According to DFT (LDA), the VWGeSi<sub>3</sub>(110) surface (P4mm) (9.0 Å thick) has a near-Fermi-level density of states (DOS, window half-width ≈ 0.2 eV) of 0.705 states/eV per atom.